Calculated properties

Ba4PtTi2O10 (Cmce), (010) surface, ending in BaO over Ti by r2SCAN → outer atoms move out from slab middle (Ba) -0.21 Å, outer atoms move out from slab middle (O) -0.04 Å
cubic HfSn (P2_13, No. 198), (110) slab, Sn-terminated, with HfSn beneath by r2SCAN → outer atoms move out from slab middle (Sn) 0.02 Å
cubic Ca3Tl (Fm-3m, No. 225), (110) slab, Ca3Tl-terminated, with Ca3Tl beneath by r2SCAN → outer atoms move out from slab middle (Tl) -0.24 Å
tetragonal CaHfPt2 (P4/mmm, No. 123), (102) slab, Pt-terminated, with CaHf beneath by r2SCAN → outer atoms move out from slab middle (Pt) -0.36 Å
α-silver gallate, (01-15) slab, terminated by half a layer of Ag, with O beneath by r2SCAN → outer atoms move out from slab middle (Ag) -0.33 Å
Zr9Mo4B (P63/mmc), (10-10) surface, ending in 2 Zr over 2 Zr and B by r2SCAN → outer atoms move out from slab middle (Zr) -0.25 Å
rutile tantalum(IV) oxide (P4_2/mnm, No. 136), (100) slab, O-terminated, with Ta beneath by r2SCAN → outer atoms move out from slab middle (O) 0.07 Å
monoclinic disodium disilicate (P2_1/c, No. 14), (10-2) slab, Na-terminated, with 2 O beneath by r2SCAN → outer atoms move out from slab middle (Na) -0.04 Å
monoclinic Ca2Au2InAl3 (Cm, No. 8), (010) slab, Ca2Au2InAl3-terminated, with Ca2Au2InAl3 beneath by r2SCAN → outer atoms move out from slab middle (Ca) 0.11 Å, outer atoms move out from slab middle (Au) -0.12 Å, outer atoms move out from slab middle (In) 0.22 Å, outer atoms move out from slab middle (Al) 0.00 Å
X1-yttrium oxyorthosilicate, (10-1) slab, O-terminated, with 2 O beneath by r2SCAN → outer atoms move out from slab middle (O) -0.05 Å
monoclinic BaGa2Si2O8 (C2/c, No. 15), (11-1) slab, O-terminated, with GaSi, 2 O and 4 O beneath by r2SCAN → outer atoms move out from slab middle (O) -2.48 Å
kyanite (Al2SiO5), (010) slab, Al2O4-terminated, with AlSi2O4 beneath by r2SCAN → outer atoms move out from slab middle (O) -0.01 Å, outer atoms move out from slab middle (Al) -0.36 Å